DFT results

| formula | theory | remark | longitudinal speed of sound in a polycrystal [km/s] | transverse speed of sound in a polycrystal [km/s] | elastic Debye temperature [K] | expt. |
|---|---|---|---|---|---|---|
| zinc blende indium nitride | PBEsol | doubtful | 5.392 | 2.667 | 357.4 | InN (wurtzite, P63mc): Debye temperature = 660 K (calorimetric, calorimetry) |
| B3 zinc oxide | PBE | - | 5.803 | 2.725 | 395.4 | ZnO (P63mc): longitudinal speed of sound = 6350 m/s, transverse speed of sound = 2945 m/s (single crystal, thickness shear mode); ZnO (zincite, P63mc): Debye temperature = 410 K (polycrystal, 298 K, from elastic constants, 99% dense) |